Computed values

CaHfO3 crystallized in a perovskite lattice (coherent (111) film at +2% biaxial strain, one P21/c domain, pseudocubic axes a, b, c from shortest to longest, 0 K, strain held constant) was studied in r2SCAN+rVV10 with PBEsol's Born charges and ε∞ (remark: not checked against measurements), where its lowest principal static k-value equals 24.4, its middle principal value of the diagonalised static permittivity tensor equals 25.1 and its static dielectric constant κ along the highest-permittivity principal axis equals 42.5.
Ruddlesden-Popper Ca2HfO4 ((001) film at +2% biaxial strain, space group Pbca, the ideal Ruddlesden-Popper cell's axes a ≤ b, single domain at 0 K and fixed strain) was studied in r2SCAN+rVV10 with PBEsol's Born charges and ε∞ (remark: not checked against measurements), where its lowest principal static k-value equals 12.8, its middle principal value of the diagonalised static permittivity tensor equals 22.2 and its static dielectric constant κ along the highest-permittivity principal axis equals 23.7.